Calculated properties

Formula; System; Theory; Remark; Average cation–OH bond length for OH coordinated to 2 cations on the lower-vacuum-level face [Å]; avg. Bader charge of 2-fold cation-coordinated OH on the slab face with lower E_vac [e]
freestanding (111)-oriented nonpolar Pbcn Hf0.5Zr0.5O2 thin film with a thickness of 5 cation layers; indexing cell: 4.9 × 5.7 × 5.2 Å, cation order: alternating Hf/Zr planes, HF coverage: 1 per 48 Å² cell on each face; r²SCAN+rVV10; "not checked against measurements; it may have no barrier to the lower form; sensitive to the arrangement of H; only metastable"; 2.15; -0.67